Computed values

[HSE] wurtzite cadmium selenide (P63mc), W_Cd center: nearest-neighbour W–Se distance, charge state +2 = 2.45 angstrom, off-centre displacement of the W atom at charge +2 = 0.02 angstrom, nearest-neighbour W–Se distance, charge state +1 = 2.49 angstrom, off-centre displacement of the W atom at charge +1 = 0.12 angstrom
[DD-RSH-CAM] zinc-blende ZnSe (F-43m), interstitial W: nearest-neighbour W–Se distance, charge state +3 = 2.72 angstrom, nearest-neighbour W–Zn distance, charge state +2 = 2.62 angstrom, nearest-neighbour W–Zn distance, charge state +1 = 2.60 angstrom, nearest-neighbour W–Zn distance, charge state 0 = 2.59 angstrom